{"compound": "Ti5SiN8", "space_group": "I-4", "system": "-1% axial strain in the [100] direction", "method": "PBE", "electron band mass [m0]": 1.28}
{"compound": "MnPdP2O7", "space_group": "C2/c", "method": "PBE+U", "magnetic moment [μB per atom]": 0.46}
{"compound": "Al2PAs", "space_group": "P3m1", "system": "-1% axial strain in the [0001] direction", "method": "GLLB-SC", "theoretical band-gap energy [eV]": 2.90}
{"compound": "AlSbP2Br2", "space_group": "P2/m", "system": "pressure: 4 GPa", "method": "PBEsol", "longest P bond length in the first coordination shell [angstrom]": 2.115, "volumetric change [%]": -8.012}
{"compound": "Bi3SbS6", "space_group": "R-3m", "method": "PBE+D3(BJ)", "volume per atom [A^3/atom]": 25.0}
{"compound": "Cs2InBiBrCl5", "space_group": "I4mm", "system": "-1.5% axial strain in the [001] direction", "method": "PBE", "electron band mass [m0]": 0.27}
{"compound": "Sr2CaO3", "space_group": "P-3m1", "system": "-1.2% biaxial strain in the (0001) plane", "method": "revPBE+D3", "volume per atom [A^3/atom]": 15.9}
{"compound": "TiNb3Co4", "space_group": "P4/mmm", "system": "+1% (001) biaxial strain", "method": "PW91", "density of states within about 0.2 eV of the Fermi energy [states/eV per atom]": 0.949, "spin polarisation of the electronic states near the Fermi level [%]": 34.79, "largest single-site spin moment (m_max) [Bohr magnetons]": 1.318}